Q: What does transition-state theory on rev-vdW-DF2//r2SCAN+rVV10 give for the reaction Hf(MeCp)2Me(OMe) → C14H19HfO* + H* (by C-H scission; Hf(MeCp)2Me(OMe) = methoxo(methyl)bis(methylcyclopentadienyl)hafnium) at a full inhibitor layer of aniline (bound by aniline → C6H6N* + ½ H2; 1.9 per nm²), less one molecule per cell, on Ru (0001), bare (1.57 nm² slab cell, gas phase at 10 Pa) (remark: not checked against measurements; an unconfirmed saddle; assumes that the H is carried off; other bonds change too; with estimated vibrations)?
A: The log10 of the site-normalised net rate (s⁻¹) at 150 °C, parallel reactions not considered is 4.1, the log10 of the site-normalised net rate (s⁻¹) at 250 °C, parallel reactions not considered is 4.1 and the log10 of the site-normalised net rate (s⁻¹) at 350 °C, parallel reactions not considered is 4.0.

Q: What does transition-state theory on HSE06-D3(BJ)//r2SCAN+rVV10 give for the reaction O-H* + MoCl5 → O-MoCl4* + HCl at a full inhibitor layer of pinacolborane (bound by HBpin + H* → BC6H12O2* + H2; 2.8 per nm²) on amorphous SiO₂ surface bearing 4.1 OH groups per nm² (1.45 nm² slab cell, gas phase at 10 Pa) (remark: not checked against measurements; one patch of a glass that a learned potential made; the reference layer relaxed to a lower form; the slab has a lower form; with estimated vibrations)?
A: The log10 of the site-normalised net rate (s⁻¹) at 250 °C, parallel reactions not considered is -17.0, the log10 of the site-normalised net rate (s⁻¹) at 400 °C, parallel reactions not considered is -13.3 and the log10 of the site-normalised net rate (s⁻¹) at 550 °C, parallel reactions not considered is -11.0.

Task: estimate the transition-state theory on optB88-vdW//r2SCAN+rVV10 result for the reaction [C2H5O]* + MoF6 → F* + [C2H5O]MoF5 at a full inhibitor layer of ethanol (bound by EtOH + OH* → C2H5O* + H2O; 5.4 per nm²), less one molecule per cell, on amorphous Al₂O₃ surface bearing 7.2 OH groups per nm² (1.11 nm² slab cell, gas phase at 10 Pa) (remark: not checked against measurements; from a constrained structure, not a true saddle; one patch of a glass that a learned potential made; the slab has a lower form; with estimated vibrations).
Answer: log10 of the site-normalised net rate (s⁻¹) at 250 °C, parallel reactions not considered 3.2, log10 of the site-normalised net rate (s⁻¹) at 400 °C, parallel reactions not considered 2.3 and log10 of the site-normalised net rate (s⁻¹) at 550 °C, parallel reactions not considered 1.7

Task: estimate the transition-state theory on r2SCAN+rVV10 result for the reaction [C2H3O2]* + Hf(MeCp)2Me(OMe) → Me* + [C2H3O2]Hf(MeCp)2(OMe) (Hf(MeCp)2Me(OMe) = methoxo(methyl)bis(methylcyclopentadienyl)hafnium) at a full inhibitor layer of acetic acid (bound by AcOH + NH2* → C2H3O2* + NH3; 4.3 per nm²), less one molecule per cell, on amorphous Si3N4 with 4.3 NH2 and 4.3 NH per nm² (1.16 nm² cell, gas at 10 Pa) (remark: not checked against measurements; an unconfirmed saddle; its edge-sharing tetrahedra may be unusually reactive; one patch of a glass that a learned potential made; the slab has a lower form; with estimated vibrations).
Answer: log10 of the site-normalised net rate (s⁻¹) at 150 °C, parallel reactions not considered -20.1, log10 of the site-normalised net rate (s⁻¹) at 250 °C, parallel reactions not considered -17.2 and log10 of the site-normalised net rate (s⁻¹) at 350 °C, parallel reactions not considered -15.3

Task: estimate the transition-state theory on HSE06-D3(BJ)//r2SCAN+rVV10 result for the reaction [C2H5O]* + Ru(tmm)(CO)3 → [C2H5O]Ru(tmm)(CO)2* + CO (Ru(tmm)(CO)3 = tricarbonyl(trimethylenemethane)ruthenium) at a full inhibitor layer of ethanol (bound by EtOH + OH* → C2H5O* + H2O; 5.9 per nm²), less one molecule per cell, on amorphous HfO2 with 6.7 OH per nm² (1.19 nm² cell, gas at 10 Pa) (remark: not checked against measurements; a higher saddle may lie on the way; from a constrained structure, not a true saddle; one patch of a glass that a learned potential made; the constraint may raise the top; with estimated vibrations).
Answer: log10 of the site-normalised net rate (s⁻¹) at 150 °C, parallel reactions not considered -34.3, log10 of the site-normalised net rate (s⁻¹) at 250 °C, parallel reactions not considered -27.8 and log10 of the site-normalised net rate (s⁻¹) at 350 °C, parallel reactions not considered -23.4

Q: What does transition-state theory on rev-vdW-DF2//r2SCAN+rVV10 give for the reaction [O]* + Mo(CO)6 → [O]Mo(CO)5* + CO at a full inhibitor layer of pivalic acid (bound by tBuCOOH → C5H9O* + O* + ½ H2; 2.6 per nm²) on Mo (110), bare (1.54 nm² slab cell, gas phase at 10 Pa) (remark: not checked against measurements; no saddle was found; the product can fall back, so it assumes a further step that takes 1 s; the products lie above the transition state; with estimated vibrations)?
A: The log10 of the site-normalised net rate (s⁻¹) at 150 °C, parallel reactions not considered is -25.4, the log10 of the site-normalised net rate (s⁻¹) at 250 °C, parallel reactions not considered is -20.1 and the log10 of the site-normalised net rate (s⁻¹) at 350 °C, parallel reactions not considered is -16.5.

Task: estimate the transition-state theory on optB88-vdW//r2SCAN+rVV10 result for the reaction [C5H7O2]* + Mo(MeCp)(CO)2(NO) → [C5H7O2]Mo(MeCp)(CO)(NO)* + CO (Mo(MeCp)(CO)2(NO) = dicarbonyl(methylcyclopentadienyl)(nitrosyl)molybdenum) at a full inhibitor layer of acetylacetone (enol) (bound by Hacac → C5H7O2* + ½ H2; 3.4 per nm²) on bare TiN(100) surface (1.78 nm² slab cell, gas phase at 10 Pa) (remark: not checked against measurements; from a constrained structure, not a true saddle; its electronic state is in doubt; the final products' energy is unknown; with estimated vibrations).
Answer: log10 of the site-normalised net rate (s⁻¹) at 150 °C, parallel reactions not considered -43.1, log10 of the site-normalised net rate (s⁻¹) at 250 °C, parallel reactions not considered -35.6 and log10 of the site-normalised net rate (s⁻¹) at 350 °C, parallel reactions not considered -30.4

Q: What does transition-state theory on optB88-vdW//r2SCAN+rVV10 give for the reaction Si(OH)(OtBu)3 → Si(OtBu)3* + OH* (Si(OH)(OtBu)3 = tris(tert-butoxy)(hydroxy)silane) on W (110), bare (1.13 nm² slab cell, gas phase at 10 Pa) (remark: r2SCAN+rVV10 missed its lab check on sticking probabilities; crowded by its periodic images; the adsorbed molecule has a nearly broken bond; the product can fall back, so it assumes a further step that takes 1 s; the saddle may be that of another motion)?
A: The log10 of the site-normalised net rate (s⁻¹) at 150 °C, parallel reactions not considered is 4.2, the log10 of the site-normalised net rate (s⁻¹) at 250 °C, parallel reactions not considered is 4.1, the log10 of the site-normalised net rate (s⁻¹) at 350 °C, parallel reactions not considered is 1.6 and the log10 of the site-normalised net rate (s⁻¹) at 450 °C, parallel reactions not considered is -0.9.

Task: estimate the transition-state theory on rev-vdW-DF2//r2SCAN+rVV10 result for the reaction [C4H9S]* + MoCl5 → Cl* + [C4H9S]MoCl4 at a full inhibitor layer of butanethiol (bound by BuSH + OH* → C4H9S* + H2O; 4.1 per nm²), less one molecule per cell, on native oxide of tungsten, modeled as amorphous WO₃ with 4.1 OH per nm² (1.46 nm² slab cell, gas phase at 10 Pa) (remark: not checked against measurements; from a constrained structure, not a true saddle; one patch of a glass that a learned potential made; with estimated vibrations).
Answer: log10 of the site-normalised net rate (s⁻¹) at 250 °C, parallel reactions not considered -3.0, log10 of the site-normalised net rate (s⁻¹) at 400 °C, parallel reactions not considered -2.4 and log10 of the site-normalised net rate (s⁻¹) at 550 °C, parallel reactions not considered -2.0

Task: estimate the transition-state theory on optB88-vdW//r2SCAN+rVV10 result for the reaction O-H* + MoCl5 → O-MoCl4* + HCl at a full inhibitor layer of acetylacetone (enol) (bound by Hacac + OH* → C5H7O2* + H2O; 3.1 per nm²), less one molecule per cell, on amorphous Ta₂O₅ surface bearing 4.7 OH groups per nm² (1.27 nm² slab cell, gas phase at 10 Pa) (remark: not checked against measurements; one patch of a glass that a learned potential made; the slab has a lower form; with estimated vibrations).
Answer: log10 of the site-normalised net rate (s⁻¹) at 250 °C, parallel reactions not considered 4.1, log10 of the site-normalised net rate (s⁻¹) at 400 °C, parallel reactions not considered 4.1 and log10 of the site-normalised net rate (s⁻¹) at 550 °C, parallel reactions not considered 4.0